First-principles data

Formula; Space group; System; Method; Remark; Result
AgCuGa2O4; #187; (10-10) face, terminated by AgO2 over 2 Ga, from the bulk band edges; HSE; -; electron affinity 3.99 eV
ScS0.5As0.5; Fm-3m; random alloy; r²SCAN; -; "mixing energy -20.3 meV/atom; alloy interaction parameter -0.163 eV per shared site; crystal density 4.27 g cm⁻³; deviation from Vegard's law, (V − V_Vegard)/V_Vegard 0.4 %"
K(H2SO4)(HSO4); #14; (001) face, terminated by H over O (out of KO2), a half-occupied layer of S2O2, 2 O, H, O, H, O, O, S, KO (out of KO2) and H, from the bulk band edges; HSE; -; ionization energy 8.25 eV
Ca2As; Cmcm; -; r2SCAN+rVV10; -; dNN(Ca–As) 2.94 Å
BaAg2O2; #141; point defect K_Ba; HSE; -; "(0/-) acceptor level above the valence band 0.06 eV; (0/-) acceptor level below the conduction band 3.00 eV"
Ba2Y(CO3)2F3; Pbcn; F on O's site, site 8d at 0.09 0.48 0.89, in the growth that favours it most; r2SCAN with HSE06 band edges; further charges may be stable; "defect formation energy at the valence band maximum (q = +1) -1.38 eV; defect formation energy at the valence band maximum (q = 0) 2.60 eV; defect formation energy at the valence band maximum (q = -1) 6.47 eV"
BaCu3InS4; Ama2; (110) surface, ending in 3 S over CuS, from the bulk band edges; HSE; -; ionization energy 5.45 eV
YP5; #11; (10-1) face, terminated by P over YP2, from the bulk band edges; HSE; -; ionization energy 5.27 eV
TbCo2In; #51; (001) face, terminated by In over Tb; r²SCAN; -; vacuum work function 3.99 eV
4H-Ge; -; point defect Cu_i, in the growth environment that most promotes this defect; r2SCAN with HSE06 band edges; -; midgap formation energy 1.99 eV
Rb2ThF6; #189; point defect Ba_Rb; r2SCAN with HSE06 band edges; further charges may be stable; 300 K emission peak width (FWHM) for capture of a VBM hole by the 0 charge state 0.73 eV
BiNiSe; #198; -; r²SCAN; -; formation energy -0.25 eV/atom
CuGaSSe; #122; random alloy; r²SCAN; -; formation energy -0.64 eV/atom
Co2Ir3; #166; (10-11) face, terminated by a half-occupied layer of Ir over Ir and Co; r²SCAN; -; mean in-plane tensile surface stress 1.9 N/m
Li3Ta12O31; #6; (001) face, terminated by O over Ta2O3 and, on the other side, terminated by O over LiTaO2 and O; r²SCAN; -; "surface energy averaged over both terminations 0.97 J m-2; average of the principal surface stresses (mean of both faces, tension positive) 3.1 N/m"
Ca2GaNbO6; #12; (111) face, terminated by a half-occupied layer of O over a half-occupied layer of O and O, from the bulk band edges; r²SCAN; -; electron affinity 3.18 eV
CuTe; P4/nmm; -; r2SCAN+rVV10; -; DOS at EF with SOC 0.50 per eV per atom
Ba4FeTaO8; #65; (010) face, terminated by Ba2O2 over FeTaO4; r2SCAN+U; -; "outward shift δz of outer Ba atoms with respect to mid-slab -0.01 Å; outward shift δz of outer O atoms with respect to mid-slab -0.03 Å"
Mg2SiO4; #36; point defect Mg_Si; r2SCAN with HSE06 band edges; further charges may be stable; "(-/2-) double acceptor level above the valence band 2.17 eV; (-/2-) double acceptor level below the conduction band 4.57 eV"
BaAu2; #191; (0001) face, terminated by a half-occupied layer of Ba over 2 Au; r²SCAN; -; specific surface energy 0.76 J m-2
RbNa2NiO2; I4/mmm; (100) surface, ending in RbNa2NiO2 over RbNa2NiO2, from the bulk band edges; r²SCAN; -; electron affinity 1.50 eV
ScGeSbO6; P42nm; Sc vacancy; r2SCAN with HSE06 band edges; -; PL FWHM (300 K, electron capture, initial charge -2) 0.68 eV
diamond (C); -; As_C–C_i pair; r²SCAN; -; "Eb (As_C[+] + C_i[+] → (As_C-C_i)[2+], energy cost of separating the pair) 0.39 eV; Eb (As_C[+] + C_i[0] → (As_C-C_i)[+], energy cost of separating the pair) 1.38 eV; Eb (As_C[+] + C_i[-] → (As_C-C_i)[0], energy cost of separating the pair) 4.12 eV; Eb (As_C[0] + C_i[-] → (As_C-C_i)[-], energy cost of separating the pair) 4.73 eV"
nowackiite (Cu6Zn3As4S12); -; (10-11) face, terminated by Zn (out of ZnS) over S (out of AsS) and Cu, from the bulk band edges; HSE; -; ionization energy 5.49 eV
zinc blende InP; -; point defect O_P; DD-RSH-CAM; -; "zero-phonon transition energy for hole capture by the q = 0 defect 1.12 eV; structural relaxation energy after a defect of charge 0 captures a hole 0.15 eV; ⟨ħω⟩ (h⁺ capture, initial q = 0) 28 meV; lower bound on the Huang–Rhys factor S for hole capture in charge state 0 5.5; classical hole capture barrier from the configuration coordinate diagram (initial charge 0) 1.54 eV; Eem (radiative h⁺ capture, initial charge 0) 0.97 eV"
CrTc2O8; C2/m; -; r2SCAN+rVV10; -; "exfoliation energy per unit area 25.1 meV/Å²; exfoliation energy per atom 60 meV/atom; N(EF) of the monolayer 0.17 per eV per atom; work function of the layer 5.70 eV; geometric thickness of one layer (without vdW radii) 6.50 Å"
perovskite BaZrS3; #62; (100) face, terminated by 2 S over Ba; r2SCAN+rVV10; -; "occupied surface-state energy relative to the VBM 0.26 eV; mean in-plane tensile surface stress 0.5 N/m"
InGaZnO4; #10; W_In–v_Ga pair, compositionally ordered alloy; PBE0; "W_In–v_Ga(0) can rearrange into a lower defect; W_In–v_Ga can rearrange into a lower defect"; "(+/0) donor level above the valence band 1.31 eV; (0/-) acceptor level above the valence band 3.28 eV"
V2AlC; R3m; (0001) surface, ending in V over C and, on the other side, ending in Al over V; r²SCAN; -; "surface energy averaged over both terminations 2.44 J m-2; average of the principal surface stresses (mean of both faces, tension positive) 1.0 N/m"
Ba5Re3O15Cl; #185; point defect K_Ba, Wyck. 6c, x/a = 0.26, y/b = 0, z/c = 0.24; r2SCAN with HSE06 band edges; -; "N_unpaired (q = +2) 1; N_unpaired (q = +1) 0.00; N_unpaired (q = 0) 1; N_unpaired (q = -1) 0.00"
GexHf1−xO2 (x = 0.976); #136; random alloy; r²SCAN; -; formation energy -1.85 eV/atom
CaGe1−xSnx (x = 0.267); #63; random alloy; r²SCAN; -; cell volume per atom 26.2 Å³/atom